DFT results

When SrAlF6 (Fm-3m, No. 225) is calculated with r2SCAN, the E_form is -3.38 eV/atom.
When Mg4SnTe5 (Immm, No. 71) is calculated with rVV10 (remark: doubtful: it includes the strain energy of another functional's geometry), the E_form is -0.67 eV/atom.
When GaAl2NP2 (Cm) is calculated with PET-MAD-S 1.6 (machine-learned potential), the E_form is -0.72 eV/atom.
When ScSBr (C2/m, No. 12) is calculated with BEEF-vdW, the E_form is -1.89 eV/atom.
When ordered Al0.5In0.25Ga0.25 (P4/mmm, No. 123) is calculated with RPA@r2SCAN, the E_form is 0.11 eV/atom.
When In5Al2P7 (R3m) is calculated with HSE06 (remark: doubtful: it includes the strain energy of another functional's geometry), the E_form is -0.43 eV/atom.
When TiPt2S2Se4 (Cm, No. 8) is calculated with rVV10, the E_form is -0.64 eV/atom.
When BaSrSc2Se6 (Cm, No. 8) is calculated with MACE-MPA-0+D3(BJ) (machine-learned potential), the E_form is -1.65 eV/atom.